Computed values

Within HSE06-D3(BJ)//r2SCAN+rVV10, a neutral Te atom on As's site in bare GaAs (001) slab with a c(4×4)β surface reconstruction (1.28 nm² surface cell) (remark: r2SCAN+rVV10 missed its lab check; may include the trapping of the dopant's carrier) is found to have a segregation energy from the eighth atomic layer to the top atomic layer (negative if favourable) of -0.65 eV, a segregation energy from the eighth atomic layer to the second atomic layer (a fourfold site next to two anions) (negative if favourable) of -0.52 eV, a segregation energy from the eighth atomic layer to the second atomic layer (a threefold site next to one anion) (negative if favourable) of -1.11 eV, a segregation energy from the eighth atomic layer to the fourth atomic layer (negative if favourable) of -0.44 eV and a segregation energy from the eighth atomic layer to the sixth atomic layer (negative if favourable) of -0.15 eV.
A neutral N atom on C's site in H-covered diamond(111) (0.88 nm² supercell) was studied in r2SCAN+rVV10 (remark: this method missed its lab check; a carrier lies partly on the slab's underside; a state is metallic, and so sensitive to the k-mesh; may include the trapping of the dopant's carrier), where its segregation energy from the eighth atomic layer to the top atomic layer (negative if favourable) equals -0.54 eV, its segregation energy from the eighth atomic layer to the fourth atomic layer (negative if favourable) equals -0.04 eV and its segregation energy from the eighth atomic layer to the top atomic layer, with that site's H gone to the gas as ½ H2 (negative if favourable) equals -2.82 eV.